We ran r2SCAN on KNaZn2BiSb (Cm) and found that its volume is 29.2 A^3/atom.